Computed values

With r2SCAN with half a core hole, we obtain for an O atom (neighbours Ga at 1.88 Å (which has 5 O), Zn at 1.95 Å (5 O), In at 2.06 Å (5 O)) in amorphous In-Ga-Zn oxide (In:Ga:Zn = 2:1:1) (defect-free, quenched sample 2, 1 eV broadening, energy scale calibrated to ZnO's measured peak) (remark: not checked against measurements; a learned potential made the glass) an oxygen K-edge photoabsorption cross section at peak 1 of 2 of 1.16 Mb and an O K-edge XAS peak cross-section (peak 2 of 2) of 0.83 Mb.
Calculations on an O atom (neighbours In at 2.19 Å (which has 6 O), In at 2.20 Å (5 O), In at 2.25 Å (6 O)) in a-In–Ga–Zn–O with cation ratio In:Ga:Zn = 10:1:1 (defect-free, quenched sample 4, 1 eV broadening, energy scale calibrated to ZnO's measured peak) with r2SCAN with half a core hole (remark: not checked against measurements; a learned potential made the glass) yield an oxygen K-edge photoabsorption cross section at peak 1 of 3 of 1.51 Mb, an O K-edge XAS peak cross-section (peak 2 of 3) of 0.80 Mb and an O K-edge XAS peak height (absolute cross section, 3rd of 3 peaks) of 0.71 Mb.
Calculations on an O atom (neighbours In at 2.09 Å (which has 5 O), In at 2.12 Å (5 O), In at 2.12 Å (5 O); 2.35 Å from the defect) at an O vacancy (charge 0; the missing O was bonded to 3 In and 1 Ga; nearest metals In at 1.7 Å, Ga at 1.7 Å, In at 2.6 Å, In at 2.8 Å and In at 3.5 Å) in amorphous In-Ga-Zn oxide (In:Ga:Zn = 3:1:1) (1 eV broadening, energy scale calibrated to ZnO's measured peak) with r2SCAN with a full core hole (remark: not checked against measurements; a learned potential made the glass) yield an oxygen K-edge photoabsorption cross section at peak 1 of 3 of 1.10 Mb, an O K-edge XAS peak cross-section (peak 2 of 3) of 0.59 Mb and an O K-edge XAS peak height (absolute cross section, 3rd of 3 peaks) of 0.57 Mb.
With r2SCAN with half a core hole, we obtain for an O atom (of a hydroxyl; neighbours In at 2.10 Å (which has 4 O), In at 2.13 Å (5 O); H at 0.983 Å; 0.98 Å from the defect) at interstitial H (charge +1; as a hydroxyl; nearest metals In at 2.7 Å, In at 2.8 Å, In at 3.1 Å, In at 3.2 Å and In at 3.2 Å) in a-In₂O₃ (1 eV broadening, energy scale calibrated to ZnO's measured peak) (remark: not checked against measurements; a learned potential made the glass; includes a lasting rearrangement of the glass) an oxygen K-edge photoabsorption cross section at peak 1 of 2 of 0.68 Mb and an O K-edge XAS peak cross-section (peak 2 of 2) of 1.40 Mb.
Calculations on an O atom (neighbours Ga at 1.92 Å (which has 4 O), Ga at 1.93 Å (4 O), In at 2.14 Å (5 O); 2.51 Å from the defect) at an O vacancy (charge +2; the missing O was bonded to 1 In and 3 Ga; nearest metals Ga at 2.2 Å, In at 2.3 Å, Ga at 2.5 Å, Ga at 2.6 Å and Ga at 3.0 Å) in a-In–Ga–Zn–O with cation ratio In:Ga:Zn = 1:3:2 (1 eV broadening, energy scale calibrated to ZnO's measured peak) with LAK with a full core hole on r2SCAN geometries (remark: not checked against measurements; a learned potential made the glass) yield an oxygen K-edge photoabsorption cross section at peak 1 of 4 of 1.24 Mb, an O K-edge XAS peak cross-section (peak 2 of 4) of 0.72 Mb, an O K-edge XAS peak height (absolute cross section, 3rd of 4 peaks) of 0.40 Mb and an O K-edge absorption cross section at the 4th of 4 peaks of 0.40 Mb.
With r2SCAN with half a core hole, we obtain for an O atom (neighbours Ga at 1.91 Å (which has 4 O), Zn at 2.07 Å (4 O), Zn at 2.09 Å (4 O), Zn at 2.12 Å (4 O)) in a-InGaZnO₄ at a low density of 4.75 g/cm³ (defect-free, quenched sample 1, 1 eV broadening, energy scale calibrated to ZnO's measured peak) (remark: not checked against measurements; a learned potential made the glass) an oxygen K-edge photoabsorption cross section at peak 1 of 3 of 1.17 Mb, an O K-edge XAS peak cross-section (peak 2 of 3) of 0.98 Mb and an O K-edge XAS peak height (absolute cross section, 3rd of 3 peaks) of 0.94 Mb.
Calculations on an O atom (neighbours Ga at 1.82 Å (which has 4 O), Zn at 1.88 Å (4 O), In at 2.21 Å (6 O)) in amorphous In-Ga-Zn oxide (In:Ga:Zn = 1:1:4) (defect-free, quenched sample 2, 1 eV broadening, energy scale calibrated to ZnO's measured peak) with r2SCAN with a full core hole (remark: not checked against measurements; a learned potential made the glass) yield an oxygen K-edge photoabsorption cross section at peak 1 of 2 of 1.15 Mb and an O K-edge XAS peak cross-section (peak 2 of 2) of 0.41 Mb.
Calculations on an O atom (neighbours In at 2.05 Å (which has 5 O), In at 2.05 Å (5 O), In at 2.08 Å (6 O)) in non-crystalline In-Zn oxide of metal composition In:Zn = 1:1 (defect-free, quenched sample 2, 1 eV broadening, energy scale calibrated to ZnO's measured peak) with r2SCAN with half a core hole (remark: not checked against measurements; a learned potential made the glass) yield an oxygen K-edge photoabsorption cross section at peak 1 of 2 of 1.08 Mb and an O K-edge XAS peak cross-section (peak 2 of 2) of 0.44 Mb.
Calculations on an O atom (of a hydroxyl; neighbours Zn at 2.04 Å (which has 5 O), Zn at 2.10 Å (4 O), In at 2.32 Å (6 O); H at 0.970 Å; 0.97 Å from the defect) at interstitial H (charge +1; as a hydroxyl; nearest metals Zn at 2.4 Å, Zn at 2.4 Å, Zn at 2.4 Å, In at 2.5 Å and In at 2.7 Å) in amorphous In-Zn oxide (In:Zn = 1:3) (1 eV broadening, energy scale calibrated to ZnO's measured peak) with LAK with a full core hole on r2SCAN geometries (remark: not checked against measurements; a learned potential made the glass) yield an absorption cross-section at the only O K-edge peak of 1.39 Mb.
Calculations on the mean spectrum of 8 random O atoms in a-In–Ga–Zn–O with cation ratio In:Ga:Zn = 3:1:2 (defect-free, quenched sample 3, 1 eV broadening, energy scale calibrated to ZnO's measured peak) with r2SCAN with a full core hole (remark: not checked against measurements; a learned potential made the glass) yield an absorption cross-section at the only O K-edge peak of 0.98 Mb.
With r2SCAN with half a core hole, we obtain for an O atom (neighbours Ga at 1.84 Å (which has 4 O), Ga at 1.87 Å (5 O), Zn at 2.02 Å (4 O)) in a-In–Ga–Zn–O with cation ratio In:Ga:Zn = 1:1:2 (defect-free, quenched sample 4, 1 eV broadening, energy scale calibrated to ZnO's measured peak) (remark: not checked against measurements; a learned potential made the glass) an oxygen K-edge photoabsorption cross section at peak 1 of 3 of 1.34 Mb, an O K-edge XAS peak cross-section (peak 2 of 3) of 0.94 Mb and an O K-edge XAS peak height (absolute cross section, 3rd of 3 peaks) of 0.68 Mb.
Calculations on an O atom (neighbours Zn at 1.98 Å (which has 4 O), Zn at 2.03 Å (4 O), In at 2.15 Å (5 O), In at 2.28 Å (4 O); 2.82 Å from the defect) at an O vacancy (charge 0; the missing O was bonded to 2 In and 2 Zn; nearest metals In at 2.1 Å, Zn at 2.1 Å, Zn at 2.6 Å, In at 3.2 Å and In at 3.5 Å) in a-In–Ga–Zn–O with cation ratio In:Ga:Zn = 4:2:3 (1 eV broadening, energy scale calibrated to ZnO's measured peak) with LAK with a full core hole on r2SCAN geometries (remark: not checked against measurements; a learned potential made the glass; it may ionize in a larger cell; includes a lasting rearrangement of the glass) yield an oxygen K-edge photoabsorption cross section at peak 1 of 2 of 0.95 Mb and an O K-edge XAS peak cross-section (peak 2 of 2) of 0.74 Mb.